Computed values

Within r2SCAN, Mn₂FeNi (I4̄m2) is found to have a reflectance dip wavelength of 650 nm and a dip reflectance of 52 %.
MgMoRh2 (P4/mmm) was studied in r2SCAN, where its mean Bader basin volume V_Bader of Mg equals 5.2 Å³, its mean Bader basin volume V_Bader of Mo equals 13.3 Å³ and its mean Bader basin volume V_Bader of Rh equals 20.1 Å³.
Ca₂Rh₂Sn₃ (C2/m) was studied in r2SCAN, where its average QTAIM charge of Ca equals 1.37 e, its average QTAIM charge of Rh equals -1.17 e and its average QTAIM charge of Sn equals -0.14 e.
FeSO3 (R-3) was studied in r2SCAN+U, where its number of 3d electrons per iron atom in filled states equals 6.2, its band center ε_3d − E_VBM of occupied Fe states equals -3.26 eV, its number of 3p electrons per sulfur atom in filled states equals 2.1, its band center ε_3p − E_VBM of occupied S states equals -6.05 eV, its number of 2p electrons per oxygen atom in filled states equals 5.0 and its band center ε_2p − E_VBM of occupied O states equals -4.59 eV.
Within r2SCAN+rVV10, CsNbSe3 (Cmc21) is found to have an E above hull of 0.0 meV per atom, a cohesive energy of 4.30 eV/atom and a density ρ of 5.09 g/cm³.
Within r2SCAN, MnNi6Ge (P4/mmm) is found to have a Re(ε) at 633 nm of -7.1 and an ε″(633 nm) of 30.
Tb₂FeGa₈ (P4/mmm) was studied in r2SCAN, where its mean Bader basin volume V_Bader of Tb equals 16.5 Å³, its mean Bader basin volume V_Bader of Fe equals 13.6 Å³ and its mean Bader basin volume V_Bader of Ga equals 18.9 Å³.
Within r2SCAN+rVV10, Hg3CdS4 (Pmn21) is found to have a mean Bader basin volume V_Bader of Hg of 25.1 Å³, a mean Bader basin volume V_Bader of Cd of 20.6 Å³ and a mean Bader basin volume V_Bader of S of 26.9 Å³.
W3Mo4Cr (P4/mmm) was studied in r2SCAN, where its distance between the nearest molybdenum and chromium atoms equals 2.66 Å and its distance between the nearest tungsten and molybdenum atoms equals 2.72 Å.
Within r2SCAN+rVV10, YScSbTe (R3m) is found to have a logarithmic volume derivative of the magnetic moment of 1.46 and a B of 66.5 GPa.
Sr₃LaTa₃O₁₂ (R3m) was studied in r2SCAN, where its average volume per atom equals 13.1 Å³/atom.
Within r2SCAN, CaLa₂Rh₄As₃ (P4̄m2) is found to have a ΔEf of -1.02 eV/atom.